Simulation summary

| formula | space group | case | functional | remark | result |
|---|---|---|---|---|---|
| interstitial O at the asymmetric 33.6° grain boundary (-2 -13 5)/(-3 -3 2) (Σ33) in bcc Mo | - | site ranked 86 of 90 from the most stable by a learned potential, 0.72 solute atoms per nm² | r2SCAN + Landauer transport | this method missed its lab check on pure metals' clean boundaries | solute-induced increase in specific grain boundary resistance 0.115 fΩ m²; area-normalized resistance 0.953 fΩ m²; average probability that an electron coming from the (-2 -13 5) grain is reflected 54.0 %; average probability that an electron coming from the (-3 -3 2) grain is reflected 53.3 %; conductance per area from the Landauer formula 0.5628 ×10¹⁵ S/m² |
| amorphous InGaZnO4 | - | O atom (neighbours Ga at 1.80 Å (which has 4 O), Zn at 1.86 Å (4 O), Zn at 1.94 Å (4 O); 2.52 Å from the defect) at an O vacancy (charge +2; the missing O was bonded to 1 In, 1 Ga and 1 Zn; nearest metals In at 1.7 Å, Zn at 2.1 Å, Zn at 3.0 Å, Ga at 3.1 Å and Ga at 3.4 Å) | HSE06 on r2SCAN geometries | such values missed their lab check; a learned potential made the glass; includes a lasting rearrangement of the glass | ¹⁷O quadrupole coupling C_Q (eQV_zz/h) 5.00 MHz; quadrupole asymmetry parameter η 0.17 |
| gas-phase protolysis RuCp2 + N2H4 → Ru(NH2NH)Cp + CpH | - | - | ωB97M-V//ωB97X-D3(BJ) | this method missed its lab check on activation energies; the saddle lies below the separated products; part of the path wasn't followed, so the barrier may be higher | 298 K activation enthalpy for the singlet channel measured from the separated-reactant asymptote 195.7 kJ mol⁻¹ |
| NbSi2 | P6222 | Ni on Si's site | RPBE | not checked against measurements | formation energy relative to the most stable Ni site in the extreme Nb-rich limit, where a native defect has zero formation energy 0.00 eV; formation energy relative to the most stable Ni site in the extreme Si-rich limit, where a native defect has zero formation energy 2.94 eV; E_f − E_f,min for Ni sites at mid-range chemical potentials 0.00 eV |
| niobium-doped R3m InGaZnO4 with a dopant concentration of 1.4×10²¹ cm⁻³ (11.1% of the indium sites) | - | Ga/Zn layer-ordered crystal, periodic neutral dopants on C_s sites, pristine r2SCAN cell, no SOC | TASK on r2SCAN geometries | the same calculation in HSE06 missed its lab check; another form is close in energy, and other methods may prefer it; dopant states pin the Fermi level, so the carrier count is an estimate | Moss–Burstein shift from rigid-band filling of the pure host to the same electron concentration 0.964 eV; rigid-band electron optical effective mass of the undoped host at equal carrier density 0.409 m_0; unscreened intraband plasma energy ħω_p of the dopant-free host with the Fermi level rigidly shifted to the same electron density 1.67 eV |
| O interstitial in amorphous In-Ga-Zn-O (In:Ga:Zn = 1:3:2) | - | at a site where it rests at charge 0 as a peroxide ion, with O bonded to Zn at 2.06 Å, In at 2.16 Å, Zn at 2.17 Å, and O bonded to Zn at 1.94 Å, Zn at 1.99 Å | HSE06 (relaxed in HSE06) | a learned potential made the glass; not checked against measurements, and a related check on crystals missed; one site in one model | correlation energy U including structural relaxation -0.29 eV |
| reaction Si(GeH3)F2-H + F⁻ (Si-H cleavage, aqueous, SiGe cluster model) | - | associative attack at 1 molar etchant, with 3 more water molecules included explicitly | PBE0-D3(BJ)/SMD//B3LYP-D4 | this method missed its lab check | Gibbs energy of activation at 25 °C taken as the largest increase from the reactants or any preceding minimum 74.5 kJ mol⁻¹; per-bond log10 TST rate (rate in s⁻¹) for 1 M etchant at T = 25 °C -0.3 |
| alpha-Al2O3 | R-3c | Ni on Al's site, in its lowest form at each charge | DFT (r2SCAN) | not checked against measurements | ΔV_rel (q = +1, E_F = E_V) 0.2 Å^3; trace of the relaxation volume tensor for q = +1, E_F at the CBM 8.1 Å^3; biaxial strain coefficient of the formation energy ((001) plane, tensile strain positive) in charge state +1, Fermi energy at the valence-band maximum 77 meV/%; strain sensitivity of the charged-state formation energy at the VBM, q = +1, uniaxial tensile stress along [100], signed per unit tensile strain 27 meV/% |
| Co2P (dicobalt phosphide) | Pnma, #62 | - | rev-vdW-DF2 | a lower electronic state may exist; only collinear orders in a small cell were searched | net magnetic moment per f.u. 0.22 μB; maximum atomic magnetic moment μ_max 0.13 μB |
| substrate-free HfO2 film with a thickness of 16 cation layers, cut parallel to the (011) plane of the polar Pca21 crystal | - | polar c axis, bare surfaces, positive and negative faces defined by the polarization before relaxation | r2SCAN+rVV10 | not checked against measurements; the film left that phase as it relaxed, and what it became depends on the search; the phase may yet survive in DFT; a lower form may have been missed | effective coordination number (ECoN) of cation layer 13 from the positive polar face 6.4; effective coordination number (ECoN) of cation layer 14 from the positive polar face 6.3; effective coordination number (ECoN) of cation layer 15 from the positive polar face 6.5; effective coordination number (ECoN) of cation layer 16 from the positive polar face 5.7 |
| WSi2 | I4/mmm | free-standing 0.68 nm thick (110) film, 3 atomic layers, 300 K, current along [1-1-1] | DFT (r2SCAN) | not checked against measurements | ballistic conductance per unit width for a Fermi level shift of -0.2 eV 9.18 G₀/nm; ballistic conductance per unit width for a Fermi level shift of -0.1 eV 8.56 G₀/nm; ballistic conductance per unit width for a Fermi level shift of +0.1 eV 4.86 G₀/nm; ballistic conductance per unit width for a Fermi level shift of +0.2 eV 3.62 G₀/nm |
| amorphous In-Ga-Zn oxide (In:Ga:Zn = 2:1:2) | - | Zn atom (bonded to 4 O; 3.41 Å from the defect) at an O vacancy holding two H (charge 0; as two H on metals; the missing O was bonded to 3 In and 1 Ga; nearest metals Ga at 1.9 Å, In at 2.3 Å, In at 2.6 Å, In at 2.6 Å and Ga at 3.3 Å) | HSE06 on r2SCAN geometries | such values missed their lab check; a learned potential made the glass | ⁶⁷Zn quadrupole coupling constant (C_Q) 22.0 MHz |